DFT results

protolytic elimination of HCl from SnCl₂ + PH₃ to form Sn(PH₂)Cl in the gas phase by ωB97X-D3(BJ) -> reacting Sn-Cl bond length in reactant 1 2.35 Å, Mayer bond order of the first reactant's reacting tin–chlorine bond 1.01, first reactant's Hirshfeld charge on tin 0.49 e, length of the hydrogen–phosphorus bond that reacts in the second reactant 1.42 Å, MBO(H–P) for the reacting bond in the second reactant 0.98